Computed values

Task: estimate the PET-OMAD-S (machine-learned potential) result for Ga4AlAs3N2 (space group C2) (at a pressure of 16 GPa).
Answer: cell volume per atom 15.1 Å3/atom

Task: estimate the DFT-r2SCAN result for calcium peroxide (space group Immm).
Answer: cell volume per atom 12.7 Å3/atom

Task: estimate the MS0 result for cesium tin bromide (space group R-3c).
Answer: cell volume per atom 39.4 Å3/atom

Q: What does DFT-r2SCAN give for Sc2GaP (space group R-3m)?
A: The cell volume per atom is 20.1 Å3/atom.

Task: estimate the r²SCAN+rVV10 result for PdTeO3 (space group P21/m) (biaxially strained by +0.5% in the (001) plane).
Answer: cell volume per atom 15.2 Å3/atom

Task: estimate the DFT-PBEsol result for Sr5CaGe2O2 (space group I4/mmm).
Answer: cell volume per atom 24.2 Å3/atom

Q: What does optB86b-vdW give for CdPb3S4 (space group R3m) (at a pressure of 0.5 GPa)?
A: The cell volume per atom is 31.2 Å3/atom.

Q: What does DFT-HSE06 give for stannite Cu2CdSiTe4 (space group I-42m) (+1.5% biaxial strain in the (001) plane)?
A: The cell volume per atom is 28.6 Å3/atom.

Q: What does DFT-r2SCAN give for TiIr2Ga (space group Fm-3m)?
A: The cell volume per atom is 14.4 Å3/atom.

Task: estimate the HISS result for Zr2TiVN4 (space group P3m1).
Answer: cell volume per atom 10.3 Å3/atom

Q: What does DFT-PBEsol give for Co4Ni5PtCu2 (space group I4/mmm)?
A: The cell volume per atom is 11.0 Å3/atom.

Task: estimate the DFT-PBEsol result for BaCu2P4 (space group I4/mmm).
Answer: cell volume per atom 18.5 Å3/atom